Calculated properties

r2SCAN run on LuPaIr2 [#59] finished: density = 15.84 g/cm³, energy above competing phases = 7 meV/atom, cohesive energy = 7.24 eV/atom, states at Fermi level = 0.64 per eV per atom
r2SCAN run on SmZrSb [#139] finished: density = 7.65 g/cm³, energy above competing phases = 7 meV/atom, states at Fermi level = 0.94 per eV per atom
r2SCANh run on CuMnO(PO4) [#15] finished: calculated least direct gap = 1.51 eV, density = 4.36 g/cm³
r2SCAN+rVV10 run on CaCuN [#123] finished: shear modulus = 57 GPa, Young's modulus = 144 GPa
PBE run on KTlLu2O4 [#166] finished: formation energy = -2.5 eV per atom
DD-r2SCANH with spin-orbit coupling run on BaZnS2 [#156] finished: calculated band gap = 3.0 eV
r2SCANh run on RbLiLu2O4 [Amm2] finished: formation energy = -3.0 eV per atom
r2SCAN run on Cs2LiAgCl4 [#122] finished: density = 3.71 g/cm³, energy above competing phases = 34 meV/atom, cohesive energy = 3.17 eV/atom
r2SCAN run on Li11Sr2N5 [Cmmm] finished: volume = 13 Å³ per atom
r2SCAN+rVV10 run on Eu2TeI2 [#164] finished: density = 5.70 g/cm³, energy above competing phases = 10 meV/atom, cohesive energy = 3.93 eV/atom
HSE06 run on Pb2ZnF6 [#14] finished: calculated band gap = 5.9 eV
r2SCAN run on EuMg2N2 [P-3m1] finished: net magnetic moment = 1.4 μB per atom